Calculated properties

Within PET-OMAD-S (machine-learned potential), a 2D slab of Bi₂Te₃ (strained +0.75% along both in-plane axes) is found to have a lowest zone-center optical phonon frequency (negative if imaginary) of 36.94 cm⁻¹.
Within PET-OMat-S (machine-learned potential), VWHf₂O₈ [Cmmm, No. 65] is found to have a lowest zone-center optical phonon frequency (negative if imaginary) of 71.79 cm⁻¹.
Within SevenNet-l3i5+D3(BJ) (machine-learned potential), Ta₃Zn₂NaO₁₀ [P4/mmm, No. 123] is found to have a lowest zone-center optical phonon frequency (negative if imaginary) of -125.1 cm⁻¹.
Within GFN1-xTB (tight binding), GaB₃P₄ [Cm, No. 8] is found to have a lowest zone-center optical phonon frequency (negative if imaginary) of 65.54 cm⁻¹.
ordered In₀.₅Ga₀.₅P [P3m1, No. 156] (+3% [112̄0]/[11̄00] shear strain) was studied in GFN1-xTB (tight binding), where its lowest zone-center optical phonon frequency (negative if imaginary) equals 53.64 cm⁻¹.
Within GGA-PBE, ordered Cd₀.₅Zn₀.₅Sb₂ [F222, No. 22] is found to have a lowest zone-center optical phonon frequency (negative if imaginary) of 31.46 cm⁻¹.
Within Tersoff (force field), ordered Si₀.₅Ge₀.₅ [P6₃/mmc, No. 194] (uniaxial [112̄0] strain of +2.4%, laterally clamped) is found to have a lowest zone-center optical phonon frequency (negative if imaginary) of 75.55 cm⁻¹.
Within PET-OMat-S (machine-learned potential), SnTeO4 [Cmmm] is found to have a lowest zone-center optical phonon frequency (negative if imaginary) of -79.63 cm⁻¹.